Computed values

Ga3NbZr4 (I4/mcm), (101) surface, 11.7 Å film by PET-OMat-S (machine-learned potential) -> surface energy γ 1.66 J/m2
MoFeCa2O6 (P21/c), (010) surface, 11.0 Å film by PET-OMat-S (machine-learned potential) -> surface energy γ 0.93 J/m2
L12 Pt3In (Pm-3m), (111) surface, 4.6 Å film by PBEsol+SOC (remark: doubtful: it includes the strain energy of another functional's geometry) -> surface energy γ 1.60 J/m2
Fe2Ca2Ge2N (C2/m), (010) surface, 7.9 Å film by WC (remark: doubtful: it includes the strain energy of another functional's geometry) -> surface energy γ 1.75 J/m2
Cr3V5 (P4/mmm), (110) surface, 8.2 Å film by HSE12s (remark: doubtful: it includes the strain energy of another functional's geometry) -> surface energy γ 3.00 J/m2
Ni4Co (C2/m), (100) surface, 3.5 Å film by MACE-MPA-0 (machine-learned potential) -> surface energy γ 2.28 J/m2
Ir3Mn (P-6m2), (11-20) surface, 5.4 Å film by DFT (PBEsol) (remark: doubtful) -> surface energy γ 3.45 J/m2
InZnBa2 (Fm-3m), (110) surface, 8.7 Å film by r2SCAN meta-GGA -> surface energy γ 0.48 J/m2